Calculated properties

* half-Heusler TiPtSn: r2SCAN Sn 5p orbital occupancy per atom 3.1, occupied Sn 5p band centre relative to the VBM -2.88 eV
* YZnTe₂ in Amm2, orthorhombic: r2SCAN+rVV10 ρλ along the worst axis 451 ×10⁻¹⁶ Ω m²